{"compound": "orthorhombic OsTaTe4", "space_group": "Pmn21", "system": "Os-189 Mossbauer data", "method": "r²SCAN+rVV10", "site-averaged isomer shift δ_IS referenced to a ¹⁸⁹Ir source [mm/s]": 0.64}
{"compound": "monoclinic C3Mn4Sc2Zn3", "space_group": "C2/c", "method": "r2SCAN meta-GGA", "Sc 3d electron count per atom (filled states)": 2.0, "occupied Sc 3d band center relative to the Fermi level [eV]": -2.58, "Mn 3d electron count per atom (filled states)": 5.8, "occupied Mn 3d band center relative to the Fermi level [eV]": -2.79, "Zn 3d electron count per atom (filled states)": 9.9, "occupied Zn 3d band center relative to the Fermi level [eV]": -7.35}
{"compound": "orthorhombic Rh5Sc2Si", "space_group": "Pbam", "method": "r2SCAN meta-GGA", "lightness (L*)": 78, "CIELAB a*": -1, "b* value": -2, "chroma in the CIE L*a*b* colour space": 3}
{"compound": "orthorhombic F6RbSrTi", "space_group": "Imma", "method": "r²SCAN+U", "electron mass parallel to the a-axis [m0]": 4.1}
{"compound": "tetragonal Ge3Ni4TiY2", "space_group": "P-4m2", "method": "r2SCAN meta-GGA", "local magnetic moment on Y [μB]": 0.07, "local magnetic moment on Ti [μB]": 0.32}
{"compound": "monoclinic Ag3Ba3Sn", "space_group": "C2/m", "method": "r2SCAN meta-GGA", "ΔE_f [eV atom⁻¹]": -0.4}
{"compound": "C7H5FO3", "space_group": "P21/c", "method": "HSE06 hybrid DFT", "calculated min. direct gap [eV]": 3.75, "calculated fundamental gap including spin–orbit effects [eV]": 3.75}
{"compound": "monoclinic Gd2Mo3O12", "space_group": "C2/c", "method": "HSE06 hybrid DFT", "calculated E_g [eV]": 4.7}
{"compound": "BaSc2S3", "space_group": "P-3m1", "method": "r2SCAN meta-GGA", "lightness (L*)": 52, "CIELAB a*": 36, "b* value": 36, "chroma in the CIE L*a*b* colour space": 51}
{"compound": "TiNbMnRh", "space_group": "P4mm", "method": "r2SCAN meta-GGA", "lightness (L*)": 81, "CIELAB a*": 2, "b* value": 4, "chroma in the CIE L*a*b* colour space": 4}
{"compound": "monoclinic BrF2KTl2", "space_group": "P21/m", "method": "r²SCAN+rVV10", "energy above the hull (EAH) [meV per atom]": 28, "cohesive energy per atom [eV atom⁻¹]": 3.39, "density [g/cm³]": 6.20, "heat of formation with spin-orbit effects included [eV atom⁻¹]": -1.857}
{"compound": "tetragonal AgGaMg2S4", "space_group": "I-42m", "method": "r2SCAN meta-GGA", "Ag 4d electron count per atom (filled states)": 9.9, "occupied Ag 4d band centre relative to the VBM [eV]": -2.40, "Ga 4s electron count per atom (filled states)": 0.9, "occupied Ga 4s band centre relative to the VBM [eV]": -7.84, "Ga 4p electron count per atom (filled states)": 1.7, "S 3p electron count per atom (filled states)": 5.1}
{"compound": "monoclinic La4S2SeSi", "space_group": "P2/m", "method": "HSE06 hybrid DFT", "calculated E_g [eV]": 0.0}
{"compound": "monoclinic CsSe3SnTl", "space_group": "C2/m", "method": "r²SCAN+rVV10", "m_e* along b [m0]": 0.68, "m_e* at 6° from c [m0]": 0.85, "electron effective mass at 6° from the normal to the bc plane [m0]": 2.2}
{"compound": "cubic CoFe15", "space_group": "Pm-3m", "method": "r2SCAN meta-GGA", "shortest Fe–Co distance [angstrom]": 2.45, "first-neighbor distance r(Fe–Fe) [angstrom]": 2.47}
{"compound": "MnAg2Au9", "space_group": "P4/mmm", "method": "r²SCAN + spin-orbit coupling", "MCA constant [MJ/m³]": 0.18, "E_MAE [meV per magnetic atom]": 0.23}